compound & case & method & atomic volume [Å3/atom] \\
\hline
B8 BeSe & under an applied pressure of 4 GPa & DFT (PBEsol) & 14.0 \\